Relaxed structures from a DFT study of CH3C(O)CHC(CH2)O adsorbed on Si-terminated IrSi(011) (axes b < a < c) precovered with 2.5 OH per nm²

They can include metastable forms and reference structures, such as a clean host or a free molecule. Learned potentials proposed many of the starting structures, and made any amorphous part.

A slab (C5H10Ir48O6Si48), relaxed in rev-vdW-DF2 with the first 48 atoms held:
117
Lattice="13.176 0 0 -5.5698 11.9409 0 0 0 25" pbc="T T F"
Si 6.923 2.416 6
Si -0.296 2.818 6
Si 2.237 5.401 6
Si 8.194 5.803 6
Si -2.449 8.386 6
Si 3.507 8.788 6
Si 6.04 11.371 6
Si -1.179 11.774 6
Ir 0.398 0.6 6.788
Ir 4.62 2.107 6.788
Ir 8.888 3.585 6.788
Ir -0.066 5.092 6.788
Ir 4.201 6.571 6.788
Ir 8.423 8.078 6.788
Ir -0.485 9.556 6.788
Ir 3.737 11.063 6.788
Ir 6.696 0.194 7.05
Ir 10.963 1.672 7.05
Ir 2.009 3.179 7.05
Ir 6.277 4.657 7.05
Ir -2.677 6.164 7.05
Ir 1.59 7.643 7.05
Ir 5.812 9.15 7.05
Ir -3.096 10.628 7.05
Si 2.703 0.961 7.837
Si 8.66 1.364 7.837
Si 11.193 3.947 7.837
Si 3.973 4.349 7.837
Si 6.506 6.932 7.837
Si -0.713 7.334 7.837
Si 1.82 9.917 7.837
Si 7.777 10.319 7.837
Si 12.434 0.724 8.916
Si 5.215 1.126 8.916
Si 7.747 3.709 8.916
Si 0.528 4.111 8.916
Si 3.061 6.694 8.916
Si 9.018 7.096 8.916
Si -1.625 9.68 8.916
Si 4.331 10.082 8.916
Ir 10.131 0.415 9.704
Ir 1.222 1.894 9.704
Ir 5.444 3.401 9.704
Ir 9.712 4.879 9.704
Ir 0.758 6.386 9.704
Ir 5.025 7.864 9.704
Ir -3.929 9.371 9.704
Ir 0.339 10.849 9.704
Ir 7.502 1.492 9.891
Ir -1.367 2.961 9.876
Ir 7.139 5.965 9.871
Ir -1.864 7.466 9.9
Ir 2.429 8.943 9.938
Ir 6.619 10.443 9.898
Ir -2.257 11.929 9.886
Ir 2.833 4.513 9.964
Si 4.867 5.647 10.635
Si 9.507 2.647 10.676
Si -1.214 5.253 10.719
Si 7.31 8.236 10.745
Si 0.13 8.606 10.704
Si 2.626 11.236 10.709
Si -4.554 11.595 10.68
Si 3.487 2.261 10.755
Si 0.114 2.033 11.925
Si 6.062 2.435 11.914
Si 8.604 5.049 11.93
Si 1.302 5.388 11.86
Si 3.913 7.995 11.893
Si -3.303 8.415 11.938
Si -0.815 11.046 11.868
Si 5.186 11.385 11.916
Ir 10.937 1.796 12.438
Ir 6.24 4.784 12.4
Ir -3.119 10.764 12.448
Ir 6.826 0.221 12.52
Ir 2.117 3.155 12.562
Ir 3.556 5.649 12.632
Ir -2.548 6.19 12.561
Ir 1.618 7.695 12.617
Ir 5.934 9.143 12.552
Ir 8.328 2.787 12.667
Ir -0.57 4.229 12.715
Ir -1.021 8.759 12.725
Ir 3.276 10.222 12.715
Ir 7.439 11.718 12.675
Ir 4.154 1.281 12.773
Ir 7.956 7.244 12.772
Si 0.931 9.955 13.325
Si 5.631 6.884 13.507
Si 9.067 0.598 13.566
Si 1.808 0.933 13.614
Si 4.424 3.55 13.596
Si 10.304 3.925 13.604
Si -0.36 6.521 13.58
Si 8.167 9.55 13.6
C 2.634 5.916 14.732
C 1.736 7.12 14.731
H 2.045 5 14.863
C 4.006 5.706 15.01
O 0.4 6.652 15.08
O 4.958 6.706 15.092
O 9.26 0.724 15.222
O 8.382 9.705 15.249
O 1.755 0.973 15.272
O 10.244 3.955 15.259
C 4.443 4.304 15.377
H 3.139 8.603 15.473
H 9.925 3.117 15.649
H 1.389 0.159 15.669
C 2.149 8.193 15.72
H 1.404 9.005 15.738
H 3.39 11.904 15.749
H 5.451 4.301 15.806
H 8.177 8.92 15.786
H 3.732 3.81 16.054
H 2.186 7.753 16.732

A slab (C5H10Ir48O6Si48), relaxed in rev-vdW-DF2 with the first 48 atoms held:
117
Lattice="13.176 0 0 -5.5698 11.9409 0 0 0 25" pbc="T T F"
Si 6.923 2.416 6
Si -0.296 2.818 6
Si 2.237 5.401 6
Si 8.194 5.803 6
Si -2.449 8.386 6
Si 3.507 8.788 6
Si 6.04 11.371 6
Si -1.179 11.774 6
Ir 0.398 0.6 6.788
Ir 4.62 2.107 6.788
Ir 8.888 3.585 6.788
Ir -0.066 5.092 6.788
Ir 4.201 6.571 6.788
Ir 8.423 8.078 6.788
Ir -0.485 9.556 6.788
Ir 3.737 11.063 6.788
Ir 6.696 0.194 7.05
Ir 10.963 1.672 7.05
Ir 2.009 3.179 7.05
Ir 6.277 4.657 7.05
Ir -2.677 6.164 7.05
Ir 1.59 7.643 7.05
Ir 5.812 9.15 7.05
Ir -3.096 10.628 7.05
Si 2.703 0.961 7.837
Si 8.66 1.364 7.837
Si 11.193 3.947 7.837
Si 3.973 4.349 7.837
Si 6.506 6.932 7.837
Si -0.713 7.334 7.837
Si 1.82 9.917 7.837
Si 7.777 10.319 7.837
Si 12.434 0.724 8.916
Si 5.215 1.126 8.916
Si 7.747 3.709 8.916
Si 0.528 4.111 8.916
Si 3.061 6.694 8.916
Si 9.018 7.096 8.916
Si -1.625 9.68 8.916
Si 4.331 10.082 8.916
Ir 10.131 0.415 9.704
Ir 1.222 1.894 9.704
Ir 5.444 3.401 9.704
Ir 9.712 4.879 9.704
Ir 0.758 6.386 9.704
Ir 5.025 7.864 9.704
Ir -3.929 9.371 9.704
Ir 0.339 10.849 9.704
Ir 7.502 1.492 9.891
Ir -1.367 2.961 9.876
Ir 7.139 5.965 9.871
Ir -1.863 7.466 9.9
Ir 2.429 8.944 9.939
Ir 6.619 10.443 9.898
Ir -2.257 11.929 9.886
Ir 2.833 4.513 9.964
Si 4.867 5.647 10.635
Si 9.507 2.647 10.676
Si -1.214 5.253 10.72
Si 7.31 8.236 10.745
Si 0.131 8.606 10.704
Si 2.626 11.236 10.709
Si -4.554 11.596 10.68
Si 3.487 2.261 10.755
Si 0.115 2.034 11.925
Si 6.062 2.436 11.914
Si 8.605 5.049 11.93
Si 1.303 5.388 11.86
Si 3.914 7.995 11.893
Si -3.303 8.415 11.938
Si -0.815 11.046 11.868
Si 5.186 11.385 11.916
Ir 10.938 1.797 12.438
Ir 6.24 4.784 12.4
Ir -3.119 10.764 12.448
Ir 6.827 0.222 12.521
Ir 2.118 3.156 12.563
Ir 3.557 5.65 12.633
Ir -2.548 6.191 12.561
Ir 1.618 7.695 12.617
Ir 5.934 9.144 12.552
Ir 8.329 2.787 12.668
Ir -0.569 4.23 12.715
Ir -1.02 8.76 12.725
Ir 3.277 10.223 12.715
Ir 7.44 11.719 12.676
Ir 4.155 1.282 12.774
Ir 7.957 7.244 12.773
Si 0.931 9.955 13.325
Si 5.632 6.885 13.508
Si 9.068 0.598 13.566
Si 1.809 0.933 13.614
Si 4.424 3.551 13.597
Si 10.304 3.925 13.604
Si -0.359 6.522 13.58
Si 8.168 9.551 13.6
C 2.635 5.916 14.733
C 1.736 7.12 14.731
H 2.046 5 14.863
C 4.007 5.707 15.011
O 0.4 6.652 15.08
O 4.958 6.707 15.092
O 9.265 0.722 15.221
O 8.384 9.705 15.249
O 1.756 0.972 15.272
O 10.245 3.955 15.26
C 4.444 4.304 15.377
H 3.138 8.605 15.471
H 9.927 3.118 15.65
H 1.39 0.157 15.669
C 2.148 8.194 15.719
H 1.402 9.005 15.738
H 3.41 11.897 15.747
H 5.453 4.302 15.806
H 8.181 8.919 15.785
H 3.733 3.81 16.055
H 2.188 7.754 16.732

A slab (C5H10Ir48O6Si48), relaxed in rev-vdW-DF2 with the first 48 atoms held:
117
Lattice="13.176 0 0 -5.5698 11.9409 0 0 0 25" pbc="T T F"
Si 6.923 2.416 6
Si -0.296 2.818 6
Si 2.237 5.401 6
Si 8.194 5.803 6
Si -2.449 8.386 6
Si 3.507 8.788 6
Si 6.04 11.371 6
Si -1.179 11.774 6
Ir 0.398 0.6 6.788
Ir 4.62 2.107 6.788
Ir 8.888 3.585 6.788
Ir -0.066 5.092 6.788
Ir 4.201 6.571 6.788
Ir 8.423 8.078 6.788
Ir -0.485 9.556 6.788
Ir 3.737 11.063 6.788
Ir 6.696 0.194 7.05
Ir 10.963 1.672 7.05
Ir 2.009 3.179 7.05
Ir 6.277 4.657 7.05
Ir -2.677 6.164 7.05
Ir 1.59 7.643 7.05
Ir 5.812 9.15 7.05
Ir -3.096 10.628 7.05
Si 2.703 0.961 7.837
Si 8.66 1.364 7.837
Si 11.193 3.947 7.837
Si 3.973 4.349 7.837
Si 6.506 6.932 7.837
Si -0.713 7.334 7.837
Si 1.82 9.917 7.837
Si 7.777 10.319 7.837
Si 12.434 0.724 8.916
Si 5.215 1.126 8.916
Si 7.747 3.709 8.916
Si 0.528 4.111 8.916
Si 3.061 6.694 8.916
Si 9.018 7.096 8.916
Si -1.625 9.68 8.916
Si 4.331 10.082 8.916
Ir 10.131 0.415 9.704
Ir 1.222 1.894 9.704
Ir 5.444 3.401 9.704
Ir 9.712 4.879 9.704
Ir 0.758 6.386 9.704
Ir 5.025 7.864 9.704
Ir -3.929 9.371 9.704
Ir 0.339 10.849 9.704
Ir 7.502 1.493 9.891
Ir -1.367 2.962 9.877
Ir 7.138 5.962 9.868
Ir -1.863 7.467 9.9
Ir 2.427 8.941 9.938
Ir 6.62 10.446 9.897
Ir -2.259 11.929 9.892
Ir 2.834 4.515 9.963
Si 4.867 5.647 10.634
Si 9.508 2.644 10.676
Si -1.215 5.255 10.718
Si 7.312 8.237 10.736
Si 0.128 8.608 10.705
Si 2.628 11.235 10.706
Si -4.554 11.592 10.693
Si 3.488 2.262 10.75
Si 0.114 2.032 11.925
Si 6.061 2.435 11.915
Si 8.605 5.043 11.926
Si 1.304 5.393 11.859
Si 3.915 7.998 11.89
Si -3.305 8.419 11.941
Si -0.819 11.048 11.87
Si 5.188 11.387 11.919
Ir 10.94 1.793 12.441
Ir 6.239 4.782 12.398
Ir 6.826 0.222 12.514
Ir 5.94 9.146 12.538
Ir -3.121 10.765 12.473
Ir 2.116 3.165 12.551
Ir 3.561 5.658 12.637
Ir -2.549 6.193 12.563
Ir 1.617 7.7 12.617
Ir 8.333 2.783 12.668
Ir -0.57 4.229 12.714
Ir -1.021 8.765 12.728
Ir 3.274 10.223 12.708
Ir 7.445 11.719 12.693
Ir 4.147 1.283 12.773
Ir 7.955 7.233 12.754
Si 0.931 9.962 13.329
Si 5.638 6.893 13.498
Si 9.062 0.585 13.584
Si 1.797 0.937 13.618
Si 4.42 3.554 13.591
Si 10.301 3.914 13.59
Si -0.353 6.527 13.565
Si 8.167 9.537 13.613
C 2.638 5.931 14.735
C 1.734 7.13 14.732
H 2.054 5.013 14.863
C 4.014 5.727 14.996
O 0.396 6.648 15.075
O 4.963 6.731 15.083
O 9.203 0.583 15.234
O 1.661 1.004 15.271
O 10.181 3.857 15.255
O 8.36 9.579 15.258
C 4.46 4.325 15.368
H 3.122 8.63 15.471
H 9.616 1.389 15.599
H 2.143 1.731 15.698
H 10.662 4.551 15.739
C 2.136 8.21 15.715
H 7.995 8.824 15.749
H 1.389 9.02 15.732
H 5.48 4.329 15.769
H 3.777 3.86 16.094
H 2.177 7.776 16.73

A slab (C5H10Ir48O6Si48), relaxed in rev-vdW-DF2 with the first 48 atoms held:
117
Lattice="13.176 0 0 -5.5698 11.9409 0 0 0 25" pbc="T T F"
Si 6.923 2.416 6
Si -0.296 2.818 6
Si 2.237 5.401 6
Si 8.194 5.803 6
Si -2.449 8.386 6
Si 3.507 8.788 6
Si 6.04 11.371 6
Si -1.179 11.774 6
Ir 0.398 0.6 6.788
Ir 4.62 2.107 6.788
Ir 8.888 3.585 6.788
Ir -0.066 5.092 6.788
Ir 4.201 6.571 6.788
Ir 8.423 8.078 6.788
Ir -0.485 9.556 6.788
Ir 3.737 11.063 6.788
Ir 6.696 0.194 7.05
Ir 10.963 1.672 7.05
Ir 2.009 3.179 7.05
Ir 6.277 4.657 7.05
Ir -2.677 6.164 7.05
Ir 1.59 7.643 7.05
Ir 5.812 9.15 7.05
Ir -3.096 10.628 7.05
Si 2.703 0.961 7.837
Si 8.66 1.364 7.837
Si 11.193 3.947 7.837
Si 3.973 4.349 7.837
Si 6.506 6.932 7.837
Si -0.713 7.334 7.837
Si 1.82 9.917 7.837
Si 7.777 10.319 7.837
Si 12.434 0.724 8.916
Si 5.215 1.126 8.916
Si 7.747 3.709 8.916
Si 0.528 4.111 8.916
Si 3.061 6.694 8.916
Si 9.018 7.096 8.916
Si -1.625 9.68 8.916
Si 4.331 10.082 8.916
Ir 10.131 0.415 9.704
Ir 1.222 1.894 9.704
Ir 5.444 3.401 9.704
Ir 9.712 4.879 9.704
Ir 0.758 6.386 9.704
Ir 5.025 7.864 9.704
Ir -3.929 9.371 9.704
Ir 0.339 10.849 9.704
Ir 7.513 1.501 9.889
Ir -1.368 2.975 9.89
Ir 2.815 4.474 9.89
Ir 7.132 5.965 9.88
Ir -1.866 7.464 9.91
Ir 2.433 8.929 9.856
Ir 6.622 10.444 9.906
Ir -2.249 11.927 9.887
Si 4.835 5.633 10.637
Si 3.512 2.256 10.74
Si 9.508 2.644 10.702
Si -1.21 5.261 10.747
Si 0.11 8.632 10.689
Si 2.627 11.217 10.695
Si -4.547 11.596 10.689
Si 7.303 8.238 10.77
Si 0.132 2.071 11.931
Si 6.095 2.463 11.922
Si 8.61 5.108 11.894
Si 1.361 5.423 11.856
Si 3.951 8.04 11.896
Si -0.755 11.036 11.94
Si 5.208 11.401 11.936
Si -3.277 8.427 11.957
Ir 6.255 4.805 12.419
Ir 1.593 7.807 12.384
Ir 6.861 0.24 12.483
Ir 10.963 1.805 12.495
Ir 2.171 3.207 12.531
Ir -3.09 10.778 12.464
Ir 3.607 5.774 12.594
Ir 5.955 9.169 12.601
Ir 8.356 2.818 12.73
Ir -2.511 6.216 12.652
Ir 3.281 10.226 12.699
Ir 7.475 11.755 12.692
Ir 4.19 1.307 12.775
Ir -0.501 4.274 12.75
Ir 7.971 7.272 12.803
Ir -0.995 8.782 12.755
Si 10.332 3.966 13.407
Si 9.052 0.585 13.591
Si 1.857 0.97 13.599
Si 4.396 3.639 13.577
Si -0.2 6.581 13.558
Si 5.634 6.872 13.561
Si 8.204 9.585 13.614
Si 0.996 9.944 13.576
H 2.826 7.324 14.999
O 9.167 0.568 15.246
O 0.479 6.417 15.173
O 5.181 6.52 15.228
O 1.069 10.084 15.242
O 1.781 1.046 15.262
C 2.828 6.264 15.263
O 8.415 9.74 15.267
C 4.126 5.676 15.361
H 1.192 3.614 15.451
C 4.442 4.253 15.495
C 1.565 5.716 15.524
H 1.402 0.239 15.662
H 0.46 9.505 15.733
H 3.062 11.806 15.663
H 8.053 9.015 15.806
H 5.456 4.086 15.877
H 3.697 3.648 16.021
C 1.262 4.426 16.201
H 0.28 4.505 16.686
H 2.019 4.141 16.941

A slab (C5H10Ir48O6Si48), relaxed in rev-vdW-DF2 with the first 48 atoms held:
117
Lattice="13.176 0 0 -5.5698 11.9409 0 0 0 25" pbc="T T F"
Si 6.923 2.416 6
Si -0.296 2.818 6
Si 2.237 5.401 6
Si 8.194 5.803 6
Si -2.449 8.386 6
Si 3.507 8.788 6
Si 6.04 11.371 6
Si -1.179 11.774 6
Ir 0.398 0.6 6.788
Ir 4.62 2.107 6.788
Ir 8.888 3.585 6.788
Ir -0.066 5.092 6.788
Ir 4.201 6.571 6.788
Ir 8.423 8.078 6.788
Ir -0.485 9.556 6.788
Ir 3.737 11.063 6.788
Ir 6.696 0.194 7.05
Ir 10.963 1.672 7.05
Ir 2.009 3.179 7.05
Ir 6.277 4.657 7.05
Ir -2.677 6.164 7.05
Ir 1.59 7.643 7.05
Ir 5.812 9.15 7.05
Ir -3.096 10.628 7.05
Si 2.703 0.961 7.837
Si 8.66 1.364 7.837
Si 11.193 3.947 7.837
Si 3.973 4.349 7.837
Si 6.506 6.932 7.837
Si -0.713 7.334 7.837
Si 1.82 9.917 7.837
Si 7.777 10.319 7.837
Si 12.434 0.724 8.916
Si 5.215 1.126 8.916
Si 7.747 3.709 8.916
Si 0.528 4.111 8.916
Si 3.061 6.694 8.916
Si 9.018 7.096 8.916
Si -1.625 9.68 8.916
Si 4.331 10.082 8.916
Ir 10.131 0.415 9.704
Ir 1.222 1.894 9.704
Ir 5.444 3.401 9.704
Ir 9.712 4.879 9.704
Ir 0.758 6.386 9.704
Ir 5.025 7.864 9.704
Ir -3.929 9.371 9.704
Ir 0.339 10.849 9.704
Ir 7.518 1.51 9.866
Ir 11.792 2.953 9.901
Ir 2.833 4.509 9.882
Ir 7.106 5.936 9.902
Ir -1.864 7.478 9.873
Ir 2.429 8.932 9.896
Ir 6.633 10.466 9.884
Ir -2.261 11.912 9.9
Si 3.506 2.287 10.652
Si 9.491 2.647 10.738
Si -1.18 5.258 10.674
Si 7.3 8.244 10.681
Si 0.153 8.588 10.716
Si 2.649 11.211 10.695
Si 4.821 5.624 10.754
Si -4.572 11.599 10.754
Si 0.084 2.075 11.926
Si 6.063 2.515 11.919
Si 8.568 5.06 11.924
Si 1.385 5.493 11.936
Si 3.893 8.073 11.94
Si -3.333 8.451 11.918
Si -0.798 10.985 11.859
Si 5.228 11.434 11.902
Ir 6.828 0.268 12.397
Ir 2.139 3.215 12.418
Ir -2.552 6.22 12.436
Ir 5.952 9.224 12.46
Ir -3.141 10.768 12.526
Ir 4.152 1.232 12.618
Ir 10.93 1.831 12.559
Ir 6.226 4.813 12.601
Ir 1.553 7.823 12.59
Ir -0.543 4.284 12.676
Ir 7.923 7.257 12.686
Ir -1.065 8.775 12.689
Ir 8.331 2.859 12.78
Ir 3.637 5.843 12.762
Ir 3.242 10.265 12.782
Ir 7.482 11.815 12.817
Si 9.036 0.61 13.384
Si 0.89 10.008 13.547
Si 1.9 1.025 13.578
Si 4.269 3.586 13.562
Si 10.346 4.038 13.586
Si -0.362 6.567 13.603
Si 5.641 7.006 13.607
Si 8.137 9.537 13.611
H 5.825 1.076 15.101
O 0.379 10.512 15.14
C 4.831 0.636 15.224
O 10.401 4.281 15.242
O 2.472 1.237 15.254
C 3.768 1.585 15.313
O -0.343 6.523 15.263
O 5.662 7.278 15.259
O 8.218 9.471 15.271
H -2.084 9.55 15.304
C 4.098 3.022 15.449
C -0.744 11.191 15.413
H -0.958 5.856 15.627
H 7.614 8.805 15.652
H 9.897 3.647 15.779
H 4.913 6.913 15.76
H 3.272 3.594 15.89
H 5.04 3.196 15.984
C -1.836 10.377 15.994
H -2.741 10.953 16.21
H -1.454 9.899 16.912

A slab (H4Ir48O4Si48), relaxed in rev-vdW-DF2 with the first 48 atoms held:
104
Lattice="13.176 0 0 -5.5698 11.9409 0 0 0 25" pbc="T T F"
Si 6.923 2.416 6
Si -0.296 2.818 6
Si 2.237 5.401 6
Si 8.194 5.803 6
Si -2.449 8.386 6
Si 3.507 8.788 6
Si 6.04 11.371 6
Si -1.179 11.774 6
Ir 0.398 0.6 6.788
Ir 4.62 2.107 6.788
Ir 8.888 3.585 6.788
Ir -0.066 5.092 6.788
Ir 4.201 6.571 6.788
Ir 8.423 8.078 6.788
Ir -0.485 9.556 6.788
Ir 3.737 11.063 6.788
Ir 6.696 0.194 7.05
Ir 10.963 1.672 7.05
Ir 2.009 3.179 7.05
Ir 6.277 4.657 7.05
Ir -2.677 6.164 7.05
Ir 1.59 7.643 7.05
Ir 5.812 9.15 7.05
Ir -3.096 10.628 7.05
Si 2.703 0.961 7.837
Si 8.66 1.364 7.837
Si 11.193 3.947 7.837
Si 3.973 4.349 7.837
Si 6.506 6.932 7.837
Si -0.713 7.334 7.837
Si 1.82 9.917 7.837
Si 7.777 10.319 7.837
Si 12.434 0.724 8.916
Si 5.215 1.126 8.916
Si 7.747 3.709 8.916
Si 0.528 4.111 8.916
Si 3.061 6.694 8.916
Si 9.018 7.096 8.916
Si -1.625 9.68 8.916
Si 4.331 10.082 8.916
Ir 10.131 0.415 9.704
Ir 1.222 1.894 9.704
Ir 5.444 3.401 9.704
Ir 9.712 4.879 9.704
Ir 0.758 6.386 9.704
Ir 5.025 7.864 9.704
Ir -3.929 9.371 9.704
Ir 0.339 10.849 9.704
Ir 7.507 1.492 9.896
Ir -1.367 2.967 9.878
Ir 2.834 4.49 9.897
Ir 7.117 5.959 9.905
Ir -1.853 7.476 9.897
Ir 2.427 8.944 9.91
Ir 6.623 10.449 9.893
Ir -2.254 11.925 9.881
Si 3.5 2.269 10.728
Si 9.507 2.65 10.691
Si -1.179 5.252 10.72
Si 4.815 5.636 10.738
Si 7.321 8.241 10.735
Si 0.133 8.614 10.74
Si 2.629 11.226 10.744
Si -4.554 11.603 10.687
Si 0.148 2.102 11.92
Si 6.122 2.478 11.882
Si 8.626 5.095 11.937
Si 1.456 5.478 11.89
Si 3.904 8.112 11.893
Si -3.26 8.48 11.921
Si -0.768 11.086 11.876
Si 5.211 11.455 11.915
Ir 10.976 1.859 12.459
Ir 2.164 3.26 12.547
Ir -2.518 6.246 12.532
Ir 5.979 9.23 12.546
Ir -3.093 10.825 12.476
Ir 6.858 0.274 12.563
Ir 6.291 4.817 12.56
Ir 1.599 7.811 12.601
Ir 8.372 2.84 12.705
Ir 7.477 11.798 12.694
Ir 4.172 1.318 12.765
Ir -0.509 4.295 12.751
Ir 3.696 5.865 12.807
Ir 8.012 7.313 12.774
Ir -1.004 8.851 12.791
Ir 3.318 10.309 12.791
Si 4.391 3.601 13.401
Si -0.302 6.578 13.398
Si 5.684 7.026 13.395
Si 0.98 10.014 13.416
Si 9.106 0.673 13.605
Si 1.853 0.998 13.617
Si 10.36 3.985 13.605
Si 8.212 9.622 13.602
O 9.319 0.808 15.256
O 1.784 1.081 15.269
O 10.295 4.063 15.258
O 8.404 9.751 15.255
H 1.386 0.295 15.69
H 9.933 3.257 15.676
H 9.029 0.052 15.794
H 8.191 8.958 15.778
